DFT results

As vacancy with added H near the interface of Al₂O₃ on GaAs(001) terminated by Ga, 1.7 Å into the GaAs from interface 1, its upper cation-terminated (001) face against Al₂O₃; HSE06 (remark: one site in one model; includes a wider rearrangement of the stack; the passivant doesn't stay bonded at the defect; its depth differs with its charge; not checked against measurements); Eb (>0 bound) vs. interstitial H at 8.1 Å in GaAs, EF = E_VBM(GaAs): 1.43 eV; H binding energy, interstitial reference 8.1 Å into the GaAs (positive = bound), EF at the GaAs midgap: 1.97 eV; H trapping energy relative to the H interstitial 8.1 Å into GaAs (positive = bound), EF = EC of GaAs: 1.65 eV